Computed values

r²SCAN predicts that the (10-10) surface of Pt2In3 (P-3m1) (3.9 Å film) has a surface energy of 1.26 J/m2.
PBEsol predicts that the (110) surface of Ta3Nb4 (I4/mmm) (7.0 Å film) has a surface energy of 2.44 J/m2.
PBEsol predicts that the TlNiO3(100) surface (Pnma, orthorhombic) (10.6 Å thick layer) (remark: doubtful) has a surface energy of 1.02 J/m2.
r²SCAN predicts that the Cd3Se2Te(010) surface (Imm2, orthorhombic) (6.6 Å thick layer) has a surface energy of 0.38 J/m2.
SevenNet-l3i5 (machine-learned potential) gives the Nb2V2CN3(11-20) surface (P3m1, trigonal) (7.2 Å thick layer) a surface energy of 2.10 J/m2.
r²SCAN+SOC gives the Pt5P2(001) surface (C2/c, monoclinic) (11.0 Å thick layer) (remark: doubtful: it includes the strain energy of another functional's geometry) a surface energy of 1.63 J/m2.
PBEsol+D3 predicts that the GaBiO4(010) surface (Cmmm, orthorhombic) (10.1 Å thick layer) (remark: doubtful: it includes the strain energy of another functional's geometry) has a surface energy of 1.00 J/m2.
r²SCAN gives the NbWB(100) surface (Cmcm, orthorhombic) (8.1 Å thick layer) a surface energy of 4.16 J/m2.
r²SCAN predicts that the Mg6Pd2Zn(11-20) surface (P-3m1, trigonal) (9.2 Å thick layer) has a surface energy of 0.90 J/m2.
r²SCAN gives the hexagonal close-packed Sn(0001) surface (5.3 Å thick layer) a surface energy of 0.21 J/m2. Experimentally, Sn (I41/amd) has a mean surface energy of 0.673 J/m² (at melting point, in vacuum, zero creep).
r²SCAN gives the Ti5Co(10-10) surface (P63/mmc, hexagonal) (14.1 Å thick layer) a surface energy of 1.84 J/m2.
r²SCAN+D3(BJ)+SOC predicts that the NbRhPtCu(100) surface (I-4m2, tetragonal) (3.9 Å thick layer) (remark: doubtful: it includes the strain energy of another functional's geometry) has a surface energy of 2.96 J/m2.